Simulation summary

DFT-r2SCAN predicts that the hexagonal BiMg5 (10-10) surface in P-62m (4.8 Å thick film) has a surface energy σ of 0.74 J/m^2.

DFT (LDA) gives the orthorhombic BiCaLi (100) surface in Pnma (15.4 Å thick film) (remark: doubtful: it includes the strain energy of another functional's geometry) a surface energy σ of 0.95 J/m^2.

DFT-PBEsol gives the orthorhombic CrPdO4 (100) surface in Cmmm (9.4 Å thick film) a surface energy σ of 0.98 J/m^2.

SevenNet-0 (machine-learned potential) predicts that the rhombohedral Al3Cu3Ni (11-20) surface in R3m (6.7 Å thick film) has a surface energy σ of 1.22 J/m^2.

PET-OMAD-S (machine-learned potential) gives the orthorhombic TaHf2Ge6 (001) surface in C222 (13.8 Å thick film) a surface energy σ of 1.61 J/m^2.

DFT-PBEsol predicts that the monoclinic NdSBr (010) surface in P2_1/c (7.0 Å thick film) has a surface energy σ of 0.76 J/m^2.

DFT (LDA) gives the hexagonal copper diselenide (0001) surface in P6_3/mmc (9.7 Å thick film) (remark: doubtful: it includes the strain energy of another functional's geometry) a surface energy σ of 0.79 J/m^2.

PET-OMat-S (machine-learned potential) predicts that the tetragonal uranium dibismuthide (001) surface in P4/nmm (8.8 Å thick film) (remark: not the ground state) has a surface energy σ of 0.43 J/m^2.

DFT-PBEsol predicts that the (010) surface of K4ThO4 in C2/m (7.5 Å film) has a surface energy σ of 0.57 J/m^2.

r2SCAN+SOC predicts that the tetragonal Zn2GeTe4 (101) surface in I-42m (10.6 Å thick film) (remark: doubtful: it includes the strain energy of another functional's geometry) has a surface energy σ of 0.26 J/m^2.

DFT-HSE06 predicts that the tetragonal V2Ta3C5 (110) surface in I4/mmm (6.5 Å thick film) (remark: doubtful: it includes the strain energy of another functional's geometry) has a surface energy σ of 1.53 J/m^2.

DFT-PBEsol predicts that the (001) surface of ZrCoGe in P4/nmm (19.2 Å film) has a surface energy σ of 1.48 J/m^2.

DFT-PBEsol predicts that the (110) surface of V2Al3 in P4132 (9.4 Å film) has a surface energy σ of 2.07 J/m^2.

GAM predicts that the orthorhombic CuScSrTe3 (110) surface in Cmcm (8.0 Å thick film) (remark: doubtful: it includes the strain energy of another functional's geometry) has a surface energy σ of 0.28 J/m^2.

DFT-PBEsol gives the tetragonal niobium oxide arsenate (100) surface in P4/n (16.5 Å thick film) a surface energy σ of 1.06 J/m^2.

SG4 gives the orthorhombic NiTaB (001) surface in Cmcm (4.6 Å thick film) a surface energy σ of 3.56 J/m^2.

DFT-PBEsol gives the rhombohedral InZnF6 (11-20) surface in R-3 (10.5 Å thick film) a surface energy σ of 0.47 J/m^2.

PET-OMat-S (machine-learned potential) gives the orthorhombic Zr5C4N (010) surface in Immm (9.3 Å thick film) a surface energy σ of 1.47 J/m^2.

r2SCAN+rVV10+SOC predicts that the monoclinic AlGaIn2Te4 (100) surface in C2 (7.0 Å thick film) (remark: doubtful: it includes the strain energy of another functional's geometry) has a surface energy σ of 0.40 J/m^2.

SCC-DFTB (tight binding) predicts that the elemental silver (311) surface (8.6 Å thick film) has a surface energy σ of 1.25 J/m^2. As measured, Ag (Fm-3m) has a mean surface energy of 1.14 J/m² (crystal-vapor).

DFT-PBEsol gives the (110) surface of V4Cr5 in I4/mmm (12.2 Å film) a surface energy σ of 3.14 J/m^2.

DFT-r2SCAN gives the orthorhombic Ni5Si (010) surface in Cmmm (10.2 Å thick film) (remark: doubtful) a surface energy σ of 2.56 J/m^2.

DFT-r2SCAN gives the rhombohedral NiPd3Sb8 (0001) surface in R-3 (11.1 Å thick film) a surface energy σ of 0.88 J/m^2.

DFT-HSE06 gives the tetragonal TaHfVC3 (110) surface in I4mm (8.8 Å thick film) (remark: doubtful: it includes the strain energy of another functional's geometry) a surface energy σ of 1.28 J/m^2.

DFT-HSE06 predicts that the orthorhombic MgSr2Sb2 (100) surface in Cmc2_1 (4.7 Å thick film) has a surface energy σ of 0.68 J/m^2.

DFT-HSE06 gives the rhombohedral Pt3Te2 (10-11) surface in R32 (14.1 Å thick film) (remark: doubtful: it includes the strain energy of another functional's geometry) a surface energy σ of 0.59 J/m^2.

PET-OMat-S (machine-learned potential) gives the cubic RuV2Ta (110) surface in F-43m (8.6 Å thick film) a surface energy σ of 2.48 J/m^2.

SevenNet-0 (machine-learned potential) gives the (010) surface of Ba3LaO4 in C2/m (5.7 Å film) a surface energy σ of 0.51 J/m^2.

DFT-PBEsol predicts that the tetragonal InNi2La2 (100) surface in P4/mbm (3.8 Å thick film) has a surface energy σ of 1.10 J/m^2.

optPBE-vdW gives the orthorhombic InAg2 (001) surface in Pnma (13.2 Å thick film) (remark: doubtful: it includes the strain energy of another functional's geometry) a surface energy σ of 0.73 J/m^2.

PET-OMat-S (machine-learned potential) predicts that the orthorhombic B5PAs2Sb2 (010) surface in Imm2 (5.2 Å thick film) has a surface energy σ of 1.28 J/m^2.

DFT-PBEsol predicts that the (100) surface of Li2ZrO3 in Cmmm (6.3 Å film) has a surface energy σ of 1.11 J/m^2.